DFT results

HSE06 run on ZnSb2 [P41212, no. 92] finished: calculated least direct gap = 1.42 eV
HSE06 run on Mg3In2GaAs3Se3 [Pmn21, no. 31] finished: calculated least direct gap = 1.05 eV, density = 4.35 g/cm³, energy above competing phases = 28 meV/atom
HSE06+D3 run on (NH3OH)N5·2H2O [P21/c, no. 14] finished: calculated least direct gap = 7.46 eV, density = 1.50 g/cm³, energy above competing phases = 264 meV/atom
r²SCANh run on KRhTe2 [R-3m] finished: calculated least direct gap = 1.42 eV, calculated band gap with spin-orbit coupling = 0.77 eV, density = 5.90 g/cm³